Simulation summary

With a mean-field microkinetic model on RPBE//rev-vdW-DF2 (worse than guessing on published processes), we obtain for thermal ALD of NbSi2 on Si-terminated NbSi2(10-12) from NbF5, then SiH2I2 (doses: 10 Pa for 2 s then 100 Pa for 10 s, with 5 s purges) (remark: this model missed its lab check; depends on steps whose barriers are unknown; some by-products' volatility is assumed; saturation is unsure, as dense layers rebuild the surface; no growth of NbSi2; that may be false, as this functional puts deposition too far uphill) a net Nb growth per cycle (400 °C) of 0.00 atoms/nm² and a net Si growth per cycle (400 °C) of 0.00 atoms/nm².